DFT results

MACE-MPA-0 (machine-learned potential) run on MgSc₄Ir₂ (space group R3̄m, rhombohedral) finished: ΔHf = -0.65 eV/atom